Simulation summary

compound & space group & case & method & remark & result \\
\hline
gas-phase dissociation InH(NEt2)⁻ → InH + NEt2⁻ & - & - & ωB97M-V//ωB97X-D3(BJ) & not checked against measurements & E_diss at 0 K 2.04 eV \\
the reaction CCCC* → CCC* + C* on Al-terminated Al3Ta(110) & - & - & optB88-vdW//rev-vdW-DF2 & the same calculation in rev-vdW-DF2 missed its lab check & energy barrier for the surface reaction from the adsorbed initial state 1.51 eV \\
the gas-phase reaction CH2ICHO → CH2CO + HI & - & - & ωB97M-V & this method missed its lab check on main-group barriers; spin-contaminated & ΔH‡_298 (single step) 224.6 kJ/mol; entropy change on activation at 298 K and 1 bar, one step 12 J/(mol K) \\
one Ir atom on free-standing monolayer 1H-MoS2 with three empty S columns about one ring & - & - & r²SCAN+rVV10 & not checked against measurements; may not be converged; leaving the opening costs more & penetration barrier through the sheet from the landing site 0.52 eV; penetration barrier through the sheet from the most stable site 0.58 eV \\
SiHI2/δ-Ni2Si(100) (Ni-terminated, axes b < a < c) & - & - & rev-vdW-DF2 & some starts fell apart, so it may be short-lived & d_min(I–Ni), adsorbate I to surface Ni 2.51 angstrom; d_min(Si–Ni), adsorbate Si to surface Ni 2.26 angstrom; longest I-Si bond length in the adsorbate 2.79 angstrom; d_Si–H of the adsorbed species 1.49 angstrom \\
Rh(acac)3 crystal & - & molecular crystal, space group P21/c, Z = 4 in the primitive cell, hypothetical structure based on the Cr analogue & rev-vdW-DF2 & this method missed its lab check on differences between like compounds; melting and decomposition are ignored; this method overstates metal-organics' vapor pressures, on average over tenfold; this functional's sublimation energies depend on the pseudopotentials & log10 of the vapor pressure in Pa at 25 °C -5.4; log10 of the vapor pressure in Pa at 100 °C -0.5; log10 of the vapor pressure in Pa at 150 °C 1.8; log10 of the vapor pressure in Pa at 200 °C 3.5; sublimation temperature at 1 Torr vapor pressure 432 K \\
solid Al2(C12H18N2O2)(Me)4 (C12H18N2O2 has SMILES CC([O-])=CC(C)=NCCN=C(C)C=C(C)[O-]) & - & 1 formula unit per primitive cell of the P-1 molecular crystal & r²SCAN-D4//rev-vdW-DF2 & the same calculation in rev-vdW-DF2 missed its lab check on differences between like compounds; melting and decomposition are ignored; this method overstates metal-organics' vapor pressures, on average over tenfold; a very soft mode may overstate the entropy and pressure & log10 of the vapor pressure in Pa at 25 °C -5.2; log10 of the vapor pressure in Pa at 125 °C 1.2; log10 of the vapor pressure in Pa at 175 °C 3.3; log10 of the vapor pressure in Pa at 225 °C 5.0; sublimation temperature at 1 Torr vapor pressure 419 K \\
dissociative electron attachment to gas-phase WF3Cl3 yielding WF2Cl3⁻ + F & - & - & CCSD(T)//ωB97X-D3(BJ) & not checked against measurements; some of this molecule's thresholds have a large triples correction & reaction threshold energy from thermochemistry at 0 K 0.93 eV \\
diamond cubic Si & Fd-3m & interstitial O next to interstitial O, charge 0, Cs symmetry, local vibrational mode: the highest of 4, an asymmetric Si-O-Si stretch & HSE06 at r²SCAN's lattice & - & harmonic mode frequency ω (64-site supercell, Brillouin zone sampled at one point) 1063 1/cm \\
regular homopolar Si-Si bond near the Si4O5N2/Si(001) interface & - & 1.0 Å into the Si from interface 1, total charge 0, reaction: Si-Si + NH3 → Si-NH2 + H-Si & r²SCAN & one path at one site in one model; not checked against measurements & relative energy of the initial state (zero: separated neutral site and NH3 gas molecule) -0.24 eV; ΔE_TS vs. neutral site + NH3(g) 2.12 eV; final-state energy, E_FS, with the bare neutral site and NH3 in the gas phase as the energy zero 0.47 eV \\
an O vacancy near the interface of amorphous HfO2 on amorphous In2O3 & - & 5.5 Å into the amorphous HfO2 from interface 2, at a site bonded to 4 Hf & r²SCAN & one site in one model; shallow levels aren't counted; a lower structure may be missing & stable charge state q for any E_F in the a-In2O3 gap 2 e \\
bare RuAl(110) & - & N atom (in C5H16NSi2; bonded to H and 2 Si, and to Ru of the surface) of reacted SiMe3(NHSiMe3) (split into C5H16NSi2 (on Ru) and CH3 (on Ru)), coverage 1.00 per nm² & PBEsol ΔSCF on r²SCAN+rVV10 geometries & its lab check passed, but had no case like this; other products may be lower & N 1s core-level binding energy relative to E_F (calibrated against one experimental peak) 398.10 eV \\
NH3* on Rh(211) & - & surface cell area 1.07 nm² & harmonic free energies on RPBE//rev-vdW-DF2 & rough, and ignores reactions & equilibrium coverage at 200 °C and 10 Pa NH3 0.0 per nm²; equilibrium coverage at 300 °C and 10 Pa NH3 0.0 per nm²; equilibrium coverage at 400 °C and 10 Pa NH3 0.0 per nm² \\
the reaction SiHBr* → SiH* + Br* on Si/Ti-terminated C54-TiSi2(131) (axes a < b < c) & - & - & rev-vdW-DF2 & not checked against measurements & reaction energy with each species adsorbed separately -0.62 eV \\
gaseous AsH2Et & - & name: ethylarsine & ωB97M-V without VV10//ωB97X-D3(BJ) & not checked against measurements & static electronic polarizability (α_xx + α_yy + α_zz)/3 8.93 Å3 \\
Ru self-diffusion along the coincidence interface of Ru(0001) with two sheets of graphene & - & surface cell ratio 13:16, relative rotation 13.9°, residual graphene strain -1% / -1% & rev-vdW-DF2 & the same calculation in r2SCAN missed its lab check; an idealized interface & energy of formation of a Ru self-interstitial 3.67 eV \\